Computed values

## the reaction Si(CH3)2(OC(CF3)(CHC(CF3)(O)))* → hfac* + Si(CH3)2* on Ir(111), hfac: hexafluoroacetylacetonate
harmonic transition-state theory on optB88-vdW//rev-vdW-DF2 results
remark: the same calculation in rev-vdW-DF2 missed its lab check on barriers
log10 k_fwd (s⁻¹) at 200 °C: 6.8
log10 k_fwd (s⁻¹) at 300 °C: 8.1
log10 k_fwd (s⁻¹) at 400 °C: 9.0
log10 of the reverse reaction rate per site in s⁻¹ at unit coverages and 300 °C: 10.8

## SiI2OCH(CH3)2* dissociation to CH3CH(CH3)O* and SiI2* on the silicon-terminated (021) surface of C49-phase TiSi2 (a < c < b setting)
harmonic transition-state theory on rev-vdW-DF2 results
remark: this method missed its lab check on barriers
log10 k_fwd (s⁻¹) at 200 °C: 9.9
log10 k_fwd (s⁻¹) at 300 °C: 10.3
log10 k_fwd (s⁻¹) at 400 °C: 10.7